Q: What does LDA+SOC give for beta′-AgZn ([001]–[110] shear strain: +1.5%)?
A: The DOS within ~0.2 eV of EF is 0.242 states/eV per atom and the ⟨vF⟩ is 14.11 10⁵ m/s.

Task: estimate the AM05 result for Co2CrGa Heusler alloy.
Answer: DOS within ~0.2 eV of EF 1.091 states/eV per atom, ⟨vF⟩ 1.225 10⁵ m/s, spin polarisation near the Fermi level 94.07 % and highest spin magnetic moment among all atomic sites 1.401 μB

Q: What does DFT (PBEsol) give for CoRu3 (#187) (biaxial ε∥ = +2%, (0001) plane) (remark: doubtful)?
A: The DOS within ~0.2 eV of EF is 1.255 states/eV per atom, the ⟨vF⟩ is 3.445 10⁵ m/s, the elastic strain energy is 21.25 meV per atom and the average in-plane stress (tensile positive) is 12.86 GPa.

Task: estimate the SCAN result for Br3Cs4Sb3 (#8).
Answer: DOS within ~0.2 eV of EF 0.539 states/eV per atom

Q: What does DFT-LDA give for CuP2Si (#122) (biaxial ε∥ = -1.2%, (001) plane)?
A: The DOS within ~0.2 eV of EF is 0.545 states/eV per atom.

Task: estimate the r2SCAN meta-GGA result for Ru3CoAl6 (P3m1).
Answer: DOS within ~0.2 eV of EF 0.483 states/eV per atom

Task: estimate the DFT (PBE) result for Ba2O6RuTi (#38).
Answer: DOS within ~0.2 eV of EF 0.380 states/eV per atom and spin polarisation near the Fermi level 17.73 %

Task: estimate the LDA (VWN) result for MnFe4 (I4/mmm) (remark: doubtful).
Answer: DOS within ~0.2 eV of EF 1.134 states/eV per atom, spin polarisation near the Fermi level -1.27 % and highest spin magnetic moment among all atomic sites 2.264 μB